DFT results

[r2SCAN molecular dynamics] amorphous HfO2 with 6.7 OH per nm², then modified (added HCl: 3.3 per nm²), recoil ejection of HfCl(OH2) from the surface, kick along the outward normal to the group fragment of 1 Hf, 1 Cl, 1 O and 2 H as a whole, which has 5 Hf-O bonds to the surface and whose Hf lies 2.37 Å below the highest atom, 1.19 nm² cell at 0 K (remark: not checked against measurements; may be off, as the trajectory didn't conserve energy well; a learned potential made the glass): outward kinetic energy left to the HfCl(OH)3 once it has escaped (estimated after a recoil of 11.6 eV) = 0.36 eV